Computed values

formula & space group & system & theory & calculated energy gap [eV] \\
\hline
hexagonal Ti$_6$BSi$_2$ & No. 189 & +1.5% shear strain between [1-100] and [0001] & GGA-PBE & 0.00 \\
tetragonal TiNbN$_2$ & No. 123 & +0.5% uniaxial strain along [001] & r²SCAN & 0.00 \\